First-principles data

* amorphous phase of InGaZnO4 (3 K/ps quench), O atom (bonded to 1 Ga and 2 Zn; 2.74 Å from the defect) at an O vacancy holding one H (charge +1; as H on metal; the missing O was bonded to 2 Ga and 1 Zn; nearest metals Ga at 1.8 Å, Ga at 2.0 Å, Zn at 2.7 Å, Zn at 2.9 Å and Zn at 3.2 Å): r²SCAN (remark: not checked against measurements; a learned potential made the glass; without the cell's charged background, about 0.2 eV higher per unit of positive charge; with the core hole its sign may differ) O 1s binding energy shift in the initial-state approximation, relative to the O mean in the pristine film -0.07 eV, ΔEB(O 1s, initial state) with respect to the same site in the defect-free cell 0.20 eV